Computed values

At the LAK on r²SCAN geometries level, Si (Fd-3m) doped with 0.781 at.% substitutional Ti (3.9×10²⁰ cm⁻³) (non-SOC calculation, ordered array of neutral impurities, host at its undoped r2SCAN lattice constants) (remark: not checked against measurements) shows a shift on doping of the lowest level into which the conduction band edge splits of -0.114 eV, a spectral weight of the lowest level into which the conduction band edge splits of 52 %, a shift on doping of the second-lowest level into which the conduction band edge splits of 0.109 eV, a spectral weight of the second-lowest level into which the conduction band edge splits of 30 %, a shift on doping of the third-lowest level into which the conduction band edge splits of 0.211 eV and a spectral weight of the third-lowest level into which the conduction band edge splits of 13 %.
At the rev-vdW-DF2 level, Ni(Me-amd)2 adsorbed on Ni/Si-terminated NiSi(111) precovered with 1.3 Me-amd per nm² (1.54 nm² cell, Me-amd: N,N'-dimethylacetamidinate) (remark: this method missed its lab check on clean surfaces) shows an adsorption energy (negative if bound) of -4.23 eV and a change in adsorption energy from the clean surface (positive if weaker) of 0.65 eV.
At the r²SCAN + T-matrix and Boltzmann transport level, the point defect Mn_Ga in beta-Ga2O3 (Ga_oct site, q = 0, 4 unpaired electrons, orientation-averaged) (remark: this method missed its lab check; leaves out scattering by the defect's spin or reorientation) shows a threshold defect concentration (lowering the lattice thermal conductivity at 300 K by 10%) of 1.3e+20 cm⁻³.
At the rev-vdW-DF2 with HSE06 band edges level, interstitial O in Al8SbAs7 (space group F-43m) (an ordered alloy, with the pure elements as reservoirs) (remark: a lower state may be missing; not checked against measurements) shows a formation energy with Fermi level in mid gap of -2.47 eV and a most stable charge with Fermi level in mid gap of -2 e.
At the r²SCAN on r²SCAN+rVV10 geometries level, an I atom (in I2Sb; bonded to Sb; one of 2 alike) of the adsorbed product of the step O-H* + SbI3 → O-SbI2* + HI on (101) surface of α-cristobalite SiO2 with a single-silanol density of 4.9 nm⁻² (adsorption density 0.61 nm⁻²) (remark: the product may have lower forms) shows a Bader charge of I (ground state) of -0.36 e and a range of the initial-state I 3d5/2 shifts over the like atoms (highest less lowest) of 0.10 eV.
At the r²SCAN+rVV10 on rescaled r²SCAN geometries level, He bound to the N vacancy in TaN (space group P-62m) (He coordinated by 3 Ta and 1 N) (remark: not checked against measurements) shows a binding energy of interstitial He to the vacancy (positive if they attract, without zero-point energy) of 1.11 eV and a binding energy of interstitial He to the vacancy (positive if they attract, with zero-point energy from r2SCAN) of 1.08 eV.
According to DFT-r2SCAN, an O atom (bonded to 3 Zn; 3.59 Å from the defect) at interstitial H (charge -1; as a hydroxyl; nearest metals Zn at 2.5 Å, Zn at 2.5 Å, Zn at 3.3 Å, Zn at 3.4 Å and Zn at 3.6 Å) in amorphous Ga-Zn-O with Ga:Zn = 1:5 (remark: such values missed their lab check; a learned potential made the glass; it may ionize in a larger cell; metals trap two of the electrons, and in HSE06 such forms are almost never as stable as charge +1) has a quadrupole coupling C_Q of ¹⁷O of 4.71 MHz and a field-gradient asymmetry η of 0.27.
According to DFT-HSE06, Se on O's site in monoclinic ZrO2 (space group P21/c) (charge -1, spin 1/2, on the O site with 3 Zr at a mean 2.09 Å, about C1 symmetry, nucleus: Zr with 7 O at 2.06 to 2.29 Å, 3.13 Å from the atom with the most spin) (remark: hardly checked against measurements for such a metal; much of the isotropic part may be the PAW potential's error; the isotropic part is numerically unsure by about 3 MHz; the orbital term is left out, and may be large; the isotropic part lacks core polarization) has an isotropic ⁹¹Zr hyperfine coupling a of 33.3 MHz.
At the transition-state theory on ωB97M-V//r²SCAN+rVV10 with a CCSD(T) cluster correction level, the reaction Si-H* + SbCl3 → Si-SbCl2* + HCl (ligand exchange on a hydrogen-ended surface) on Si(100)-(2×1), with one H on each dimer atom (1.18 nm² cell) (remark: not checked against measurements; a lower path may exist) shows a log10 of the rate constant of crossing the barrier in s⁻¹ (from the adsorbed state, 300 °C) of -5.8 and a log10 of the rate constant of crossing the barrier in s⁻¹ (from the adsorbed state, 400 °C) of -3.0.
According to HSE06 on r²SCAN geometries, an O atom (bonded to 3 In and 1 Zn; 2.99 Å from the defect) at an O vacancy holding one H (charge +1; as H on metal; the missing O was bonded to 2 In and 1 Ga; nearest metals Ga at 1.8 Å, In at 2.1 Å, In at 2.6 Å, In at 3.2 Å and In at 3.7 Å) in amorphous phase of In-Ga-Zn-O with 3:1:1 cation stoichiometry (remark: such values missed their lab check; a learned potential made the glass) has a quadrupole coupling C_Q of ¹⁷O of 2.49 MHz.
At the level of a mean-field microkinetic model on optB88-vdW//rev-vdW-DF2 (worse than guessing on published processes), thermal ALD of NiAl on Al-terminated NiAl(100) from Ni(dmap)2, then AlH(CH3)2 (doses: 10 Pa for 2 s then 100 Pa for 10 s, with 5 s purges, dmap: 1-dimethylamino-2-propoxide) (remark: this model missed its lab check; growth from the precursor alone may be false; the precursor already loosens a ligand as it lands; the model has no sink for the precursor's carbon, so any that stays limits growth; saturation is unsure, as dense layers rebuild the surface; unlimited, CVD-like growth from an endless supply of gas, off the film's composition, with solid C favoured; the amount may depend on the film's assumed reach; the co-reactant alone keeps depositing its own metal; not yet steady) shows a net Al growth per cycle (100 °C) of 170 atoms/nm² and a net Ni growth per cycle (100 °C) of 41 atoms/nm².
According to r²SCAN+rVV10, substitutional Si on the S site in freestanding 1T-ZrS2 monolayer (remark: a shallow level, mostly set by the cell's size; depends on the cell's size; such values missed their lab check) has a transition level above valence band (+2/+1) of 1.04 eV, a transition level below conduction band (+2/+1) of 0.50 eV and a transition level relative to the vacuum level (+2/+1) of -5.76 eV.